compound & symmetry & case & experiment & theory & remark & result \\
\hline
c-boron phosphide & - & In substituting for B ($\mathrm{In_{B}}$), on 1 of 27 sublattice sites & undoped BP (F-43m): band gap = 2.1 eV (indirect) & PBEsol & - & computed widest gap near the Fermi level 0.824 eV; computed gap between filled and empty levels 0.824 eV \\
monoclinic Ta$_5$Ru$_6$Pt intermetallic & C2/m & - & - & PBEsol & doubtful: it relaxed to a cell whose proportions differ from the given one's by over 8% & density of states within about 0.4 eV of the Fermi level 0.619 states/eV per atom \\
YScIn2N4 & P4mm & (110) surface, 11.7 Å film & - & HSE06 & - & ionization potential 4.27 eV \\
monoclinic AgSbS$_2$ (silver antimony sulfide) & P2/c & (001)-oriented surface, 10.8 Å thick film & - & MS1 & - & electron affinity 3.90 eV \\
tetragonal IrAl$_2$O$_6$ (iridium aluminum oxide) & P4$_2$/mnm & - & - & rMS-RPBEl & - & density of states within about 0.4 eV of the Fermi level 0.398 states/eV per atom \\
monoclinic FrRbO$_4$ (francium rubidium oxide) & C2/m & - & - & r2SCAN & - & shortest distance between two atoms 1.331 Å \\
In5GaP5As & P3m1 & - & - & r2SCAN & - & lattice constant a 4.148 Å; lattice constant c 20.36 Å \\
monoclinic AlB$_2$P$_2$As & C2 & - & - & HSE12s+SOC & - & computed band gap 1.26 eV \\
D019 trititanium aluminide & - & W substituting for Al ($\mathrm{W_{Al}}$), on 1 of 6 sublattice sites & - & PET-OMAD-S (machine-learned potential) & - & substitution energy 1.66 eV \\
cubic ScAgZn$_2$ intermetallic & Fm-3m & Lu substituting for Sc ($\mathrm{Lu_{Sc}}$), on 1 of 8 sublattice sites & - & r2SCAN+SOC & - & substitution energy 0.15 eV \\
Ba2TaS2Se2 & I4/mmm & - & - & rev-vdW-DF2 & - & density of states within about 0.2 eV of the Fermi level 0.488 states/eV per atom \\
sulphotsumoite (Bi$_3$Te$_2$S) & - & vanadium substituting for Bi (next to 3 S), on 1 of 18 sublattice sites & - & r2SCAN & doubtful: it includes the strain energy of another functional's geometry & substitution energy -0.65 eV \\
triclinic CaLaRh$_2$Sn$_4$ intermetallic & P-1 & - & - & r2SCAN & - & density 7.737 g/cm³; mean distance to the nearest neighbour 2.819 Å; lattice constant a 6.005 Å; lattice constant b 8.644 Å; lattice constant c 8.702 Å; mean distance from Ca to its 13 nearest neighbours 3.397 Å \\
orthorhombic TaIr$_5$ intermetallic & Cmmm & (010)-oriented surface, 5.8 Å thick film & - & vdW-DF2 & - & surface energy 1.91 J/m² \\
monoclinic Zn$_2$SiF$_8$ & C2/m & - & - & HISS & - & computed band gap 8.35 eV \\
trigonal NbVC (niobium vanadium carbide) & P3m1 & S substituting for C ($\mathrm{S_{C}}$) (next to 6 V), on 1 of 12 sublattice sites & - & PBEsol & - & density of states within about 0.4 eV of the Fermi level 0.626 states/eV per atom \\